Calculated properties

tetragonal Gd4Si2O7Se3 [I41/amd]
functional: hybrid DFT (HSE06)
calculated electronic band gap: 3.1 eV

half-Heusler BiNiY, (310) surface, no spin
functional: DFT (r2SCAN)
surface energy σ: 1.3 J/m²

Ga7Al24WN32 [P1]
functional: hybrid DFT (HSE06)
calculated electronic band gap: 1.6 eV

rhombohedral ordered CdSe0.2S0.8 [R3m], P_{Se} defect
functional: the study of a defect (r2SCAN+rVV10, against HSE06's band edges)
defect formation enthalpy at mid-gap E_F under the growth conditions most favourable to the defect: 1.02 eV

monoclinic ordered MgGeAs1.5P0.5 [C2], Ag_{i} defect
functional: r2SCAN, against HSE06's band edges
donor depth below E_c: 0.26 eV
defect acceptor level above the valence band edge: 1.63 eV
depth ΔE of the deepest defect level from the closer of E_c and E_v: 0.26 eV

hexagonal Ni6LiSi4 [P-6m2], (10-10) surface, no spin
functional: DFT (r2SCAN)
surface energy σ: 1.6 J/m²

SiSe [Cmc21]
functional: r2SCAN+D4
barrier height for layer gliding: 4.40 meV Å⁻²
interlayer sliding barrier (at the harder gap if there are two): 4.40 meV Å⁻²

orthorhombic AuCaSrN [Cmcm]
functional: DFT (r2SCAN)
formation energy: -0.9 eV/atom